Cs2OsO2Br4 [C2/m] was studied in r2SCAN+D3(BJ)-ATM (remark: without LO-TO splitting), where its highest phonon wavenumber at q = 0 (without LO–TO splitting) equals 953 cm-1.
SrPb₄ [I4/mmm] was studied in DFT-r2SCAN (remark: without LO-TO splitting), where its highest phonon wavenumber at q = 0 (without LO–TO splitting) equals 103 cm-1.
Within DFT-r2SCAN, Al₄As₃Sb [Pmm2] ((001) plane strained biaxially by +0.5%) is found to have a lattice parameter a of 4.123 Å, a cell parameter along the b axis of 8.255 Å, a unit cell dimension c of 5.768 Å, a ρ_calc of 3.844 g/cc, an average nearest-neighbour interatomic distance of 2.491 Å and a minimum first-shell distance around Al of 2.455 Å.
Within PET-OMAD-S+D3(BJ) (machine-learned potential), 2H-WSe₂ [P6₃/mmc] (+1.5% uniaxial strain parallel to [112̄0]) is found to have a strain energy per atom of 2.504 meV atom⁻¹ and a uniaxial stress (tension positive) of 2.830 GPa.
Within DFT-r2SCAN, Ba₃La₃AlGa₂Si₃ [C2] is found to have a ρ_calc of 4.894 g/cc, an average nearest-neighbour interatomic distance of 2.926 Å, a lattice parameter a of 9.625 Å, a cell parameter along the b axis of 12.30 Å, a unit cell dimension c of 6.324 Å and a conventional unit cell angle β of 102.0 °.
Within PBE0, Cd₂Be₄S₅Se [R3m] is found to have a calculated direct band gap of 3.632 eV, a G_Hill of 38.24 GPa, an E_VRH of 98.21 GPa, an elastic modulus C11 of 119.8 GPa, an elastic modulus C12 of 45.35 GPa and an elastic modulus C13 of 44.27 GPa.
Mg₂BeHgZn₂Te₆ [C2] was studied in DFT-HSE06, where its calculated direct band gap equals 2.102 eV.
MgLaPt2Al2 [P-3m1] was studied in mBEEF, where its V/N equals 19.4 Å³ per atom.
Within DFT-HSE06, Sc₂PdCu [P4/mmm] is found to have a θ_D from the mean sound velocity of 334.5 K.
Within OFR2, LaYSiSe [R3m] is found to have a formation energy from the elements of -1.45 eV atom⁻¹.
BaCd₂S₃ [Immm] was studied in PET-OMat-S (machine-learned potential), where its V/N equals 25.2 Å³ per atom.
Within DFT-r2SCAN, KRb2Ag3Sb2 [R-3m] is found to have a formation energy from the elements of -0.40 eV atom⁻¹.
Within DFT-HSE06, Ga₃BN₂P₂ [P4̄m2] is found to have an electron band mass of 0.22 mₑ.
Ta₂CuAl [I4/mmm] was studied in DFT-PBEsol, where its lowest zone-centre optic mode frequency (negative when imaginary) equals 110.4 cm-1.
Rb₂Cs₂Zn₄As₃P [Cm] was studied in PET-MAD-S 1.6 (machine-learned potential), where its formation energy from the elements equals -0.58 eV atom⁻¹.
Within BEEF-vdW, Li₃Sn [Fm3̄m] (under 3 GPa) is found to have an electronic density of states near the Fermi level (within about 0.2 eV) of 0.300 states/eV per atom and a Fermi velocity averaged over the Fermi surface of 8.605 10⁵ m/s.